Calculated properties

r2SCAN+rVV10 with HSE06 band edges predicts that a La monovacancy in LaSb3Te6 in P21/m (in the growth that favours it most) has an E_form at the VBM (q = +1) of 1.44 eV, an E_form at the VBM (q = 0) of 1.23 eV, an E_form at the VBM (q = -1) of 1.24 eV and an E_form at the VBM (q = -3) of 1.58 eV. r2SCAN with HSE06 band edges predicts that Cr at the Hf position in Cu2HfTe3 in C2/m (in the growth that favours it most) (remark: further charges may be stable) has an E_form at the VBM (q = -1) of 0.63 eV and an E_form at the VBM (q = -2) of 1.63 eV. r2SCAN with HSE06 band edges predicts that a Zn monovacancy in Zn2Si2AsP3 in C2 (in the growth that favours it most) (remark: further charges may be stable) has an E_form at the VBM (q = +2) of 2.43 eV, an E_form at the VBM (q = +1) of 2.87 eV, an E_form at the VBM (q = 0) of 3.10 eV, an E_form at the VBM (q = -1) of 3.22 eV and an E_form at the VBM (q = -2) of 3.71 eV. r2SCAN with HSE06 band edges gives a Sn monovacancy in TiSnO4 in Cm (site 2a at 0.68 0 0.65, in the growth that favours it most) an E_form at the VBM (q = +2) of 5.40 eV, an E_form at the VBM (q = +1) of 5.28 eV, an E_form at the VBM (q = 0) of 6.44 eV, an E_form at the VBM (q = -1) of 7.73 eV and an E_form at the VBM (q = -4) of 11.69 eV.